First-principles data

| Crystal | Symmetry | System | Method | Remark | Result |
|---|---|---|---|---|---|
| Pt3Cs2Se4 | Fmmm, No. 69 | holes | HSE06+SOC | - | thermopower at 300 K for a doping level of 1e+18 cm⁻³ 485 μV K⁻¹; thermopower at 300 K for a doping level of 1e+19 cm⁻³ 290 μV K⁻¹; thermopower at 300 K for a doping level of 1e+20 cm⁻³ 121 μV K⁻¹; thermopower at 300 K for a doping level of 1e+21 cm⁻³ 59 μV K⁻¹ |
| Sr2ZnSi2O7 | P-421m | holes | HSE06+SOC | - | thermopower at 300 K for a doping level of 1e+21 cm⁻³ 79 μV K⁻¹ |
| AuCoS2 | P63/mmc, No. 194 | holes | HSE06+SOC | - | thermopower at 300 K for a doping level of 1e+21 cm⁻³ 33 μV K⁻¹ |
| Sn2Sb2Te4S | P-3m1 | holes | HSE06+SOC | - | thermopower at 300 K for a doping level of 1e+21 cm⁻³ 42 μV K⁻¹ |
| Ca3Sn2O7 | Cmcm | holes | HSE06+SOC | - | thermopower at 300 K for a doping level of 1e+18 cm⁻³ 625 μV K⁻¹; thermopower at 300 K for a doping level of 1e+19 cm⁻³ 428 μV K⁻¹; thermopower at 300 K for a doping level of 1e+20 cm⁻³ 235 μV K⁻¹; thermopower at 300 K for a doping level of 1e+21 cm⁻³ 84 μV K⁻¹ |
| Bi2CaO5 | Cmcm, No. 63 | electrons | r²SCAN+SOC | The undoped crystal's own electrons and holes change the coefficient by 10 μV/K or more up to 10²¹ per cm³ at 300 K, up to 10²¹ at 600 K and up to 10²¹ at 900 K, and the second set's often at heavier doping and lower temperature too. Those values hang on the overlap, and on giving electrons and holes the same relaxation time. r2SCAN can close a real gap. HSE06 gives these bands no gap | thermopower at 300 K for a doping level of 1e+20 cm⁻³ -2 μV K⁻¹ |
| Pt3Sc2Si2 | Pbam, No. 55 | holes | r²SCAN+SOC | The undoped crystal's own electrons and holes change the coefficient by 10 μV/K or more up to 10²¹ per cm³ at 300 K, up to 10²¹ at 600 K and up to 10²¹ at 900 K, and the second set's often at heavier doping and lower temperature too. Those values hang on the overlap, and on giving electrons and holes the same relaxation time. HSE06 gives these bands no gap | thermopower at 300 K for a doping level of 1e+18 cm⁻³ 9 μV K⁻¹; thermopower at 300 K for a doping level of 1e+19 cm⁻³ 9 μV K⁻¹; thermopower at 300 K for a doping level of 1e+20 cm⁻³ 9 μV K⁻¹; thermopower at 300 K for a doping level of 1e+21 cm⁻³ 8 μV K⁻¹ |
| Ba7Cl2F12 | P-6 | electrons | r²SCAN+SOC | - | thermopower at 300 K for a doping level of 1e+21 cm⁻³ -8 μV K⁻¹ |
| naldrettite (Pd2Sb) | - | electrons | HSE06+SOC | - | thermopower at 300 K for a doping level of 1e+18 cm⁻³ -3 μV K⁻¹; thermopower at 300 K for a doping level of 1e+19 cm⁻³ -3 μV K⁻¹; thermopower at 300 K for a doping level of 1e+20 cm⁻³ -3 μV K⁻¹; thermopower at 300 K for a doping level of 1e+21 cm⁻³ 1 μV K⁻¹ |
| AlY3C3 | Pmma, No. 51 | electrons | HSE06+SOC | - | thermopower at 300 K for a doping level of 1e+20 cm⁻³ 0 μV K⁻¹; thermopower at 300 K for a doping level of 1e+21 cm⁻³ 0 μV K⁻¹ |
| NiNbB2 | Pnma, No. 62 | holes | r²SCAN+SOC | The undoped crystal's own electrons and holes change the coefficient by 10 μV/K or more up to 10²¹ per cm³ at 300 K, up to 10²¹ at 600 K and up to 10²¹ at 900 K, and the second set's often at heavier doping and lower temperature too. Those values, of which some even have their sign reversed, hang on the overlap, and on giving electrons and holes the same relaxation time. r2SCAN can close a real gap | thermopower at 300 K for a doping level of 1e+20 cm⁻³ -1 μV K⁻¹ |
| Ba2CaPd3O6 | Fmmm | electrons | HSE06+SOC | - | thermopower at 300 K for a doping level of 1e+18 cm⁻³ -734 μV K⁻¹; thermopower at 300 K for a doping level of 1e+19 cm⁻³ -536 μV K⁻¹; thermopower at 300 K for a doping level of 1e+20 cm⁻³ -339 μV K⁻¹; thermopower at 300 K for a doping level of 1e+21 cm⁻³ -150 μV K⁻¹ |
| Y2P4O13 | C2221, No. 20 | electrons | r²SCAN+SOC | - | thermopower at 300 K for a doping level of 1e+21 cm⁻³ 5 μV K⁻¹ |
| HgTlAsS3 | Cmce, No. 64 | electrons | r²SCAN+SOC | - | thermopower at 300 K for a doping level of 1e+21 cm⁻³ -59 μV K⁻¹ |
| AgCuIn2Se4 | I-4 | holes | HSE06+SOC | - | thermopower at 300 K for a doping level of 1e+18 cm⁻³ 504 μV K⁻¹; thermopower at 300 K for a doping level of 1e+19 cm⁻³ 309 μV K⁻¹; thermopower at 300 K for a doping level of 1e+20 cm⁻³ 138 μV K⁻¹; thermopower at 300 K for a doping level of 1e+21 cm⁻³ 56 μV K⁻¹ |
| GeSe2O6 | P21/c, No. 14 | holes | HSE06+SOC | The holes are so heavy that they may hop rather than move in bands, which the calculation assumes | thermopower at 300 K for a doping level of 1e+18 cm⁻³ 749 μV K⁻¹; thermopower at 300 K for a doping level of 1e+19 cm⁻³ 551 μV K⁻¹; thermopower at 300 K for a doping level of 1e+20 cm⁻³ 354 μV K⁻¹; thermopower at 300 K for a doping level of 1e+21 cm⁻³ 168 μV K⁻¹ |
| CuSrSb | P63/mmc, No. 194 | electrons | r²SCAN+SOC | The undoped crystal's own electrons and holes change the coefficient by 10 μV/K or more up to 10²⁰ per cm³ at 300 K, up to 10²⁰ at 600 K and up to 10²¹ at 900 K, and the second set's often at heavier doping and lower temperature too. Those values, of which some even have their sign reversed, hang on the overlap, and on giving electrons and holes the same relaxation time. r2SCAN can close a real gap. HSE06 gives these bands a gap of 0.23 eV | thermopower at 300 K for a doping level of 1e+18 cm⁻³ -3 μV K⁻¹ |
| half-Heusler SnCoV | F-43m, No. 216 | electrons | HSE06+SOC | - | thermopower at 300 K for a doping level of 1e+18 cm⁻³ -631 μV K⁻¹; thermopower at 300 K for a doping level of 1e+19 cm⁻³ -433 μV K⁻¹; thermopower at 300 K for a doping level of 1e+20 cm⁻³ -239 μV K⁻¹; thermopower at 300 K for a doping level of 1e+21 cm⁻³ -84 μV K⁻¹ |
| 51R-silicon carbide | R3m, No. 160 | holes | r²SCAN+SOC | - | thermopower at 300 K for a doping level of 1e+18 cm⁻³ 604 μV K⁻¹; thermopower at 300 K for a doping level of 1e+19 cm⁻³ 406 μV K⁻¹; thermopower at 300 K for a doping level of 1e+20 cm⁻³ 212 μV K⁻¹; thermopower at 300 K for a doping level of 1e+21 cm⁻³ 71 μV K⁻¹ |
| In4IrCa | Pmma, No. 51 | holes | r²SCAN+SOC | The undoped crystal's own electrons and holes change the coefficient by 10 μV/K or more up to 10²¹ per cm³ at 300 K, up to 10²¹ at 600 K and up to 10²¹ at 900 K, and the second set's often at heavier doping and lower temperature too. Those values hang on the overlap, and on giving electrons and holes the same relaxation time. HSE06 gives these bands no gap | thermopower at 300 K for a doping level of 1e+18 cm⁻³ 1 μV K⁻¹; thermopower at 300 K for a doping level of 1e+19 cm⁻³ 1 μV K⁻¹; thermopower at 300 K for a doping level of 1e+20 cm⁻³ 1 μV K⁻¹; thermopower at 300 K for a doping level of 1e+21 cm⁻³ 0 μV K⁻¹ |
| cesium hydroxide (CsOH) | Pnma, No. 62 | electrons | HSE06+SOC | - | thermopower at 300 K for a doping level of 1e+18 cm⁻³ -366 μV K⁻¹; thermopower at 300 K for a doping level of 1e+19 cm⁻³ -180 μV K⁻¹; thermopower at 300 K for a doping level of 1e+20 cm⁻³ -69 μV K⁻¹; thermopower at 300 K for a doping level of 1e+21 cm⁻³ -34 μV K⁻¹ |
| Sn8Ba3Li4 | C2/m, No. 12 | electrons | HSE06+SOC | - | thermopower at 300 K for a doping level of 1e+19 cm⁻³ -37 μV K⁻¹; thermopower at 300 K for a doping level of 1e+21 cm⁻³ -8 μV K⁻¹ |
| quartz-type boron arsenate | - | electrons | HSE06+SOC | - | thermopower at 300 K for a doping level of 1e+21 cm⁻³ -14 μV K⁻¹ |
| CdC2H3PO3·H2O | Pmn21, No. 31 | electrons | HSE06+SOC | - | thermopower at 300 K for a doping level of 1e+19 cm⁻³ -344 μV K⁻¹; thermopower at 300 K for a doping level of 1e+20 cm⁻³ -162 μV K⁻¹ |